Simulation summary

crystal, symmetry, system, functional, remark, result, lab value
beta-Ga2O3, C2/m, Sr on Ga's site, "r2SCAN, against HSE06's band edges", -, acceptor level position above Ev 1.33 eV; deepest defect level measured from the nearest band edge 1.33 eV, -
YTiNi, P4/nmm, interstitial Sb, r2SCAN, "with one Ni atom pushed out of its site, with the framework broken", binding energy of an extra antimony atom to the host lattice 0.22 eV, -
BiAlO3, Pcca, -, r2SCAN+rVV10, -, calculated density 7.15 g/cm3; formation energy ΔEcp relative to the most competing phases 48 meV/atom; cohesive energy Ec 5.27 eV/atom, "BiAlO3 (perovskite, R3c): density = 8.201 g/cm³ (from unit-cell volume)"
Sr24Ca7MgO32, R3m, -, PBE0, -, theoretical band gap Eg 5.70 eV, -